First-principles data

With LDA, we obtain for ordered GaSb₀.₅As₀.₅ [#115] (under biaxial strain of +3% in the (100) plane, other dimensions fixed) a calculated band gap of 0.00 eV. In experiments on unstrained GaSb0.5As0.5 (alloy, F-43m), the band gap is 0.81 eV.
Calculations on wurtzite BP ((0001) biaxial strain, ε = +1%) with GW (G0W0 from PBE) yield a calculated band gap of 1.85 eV. In the lab, unstrained BP (F-43m) shows a band gap of 2.1 eV (indirect).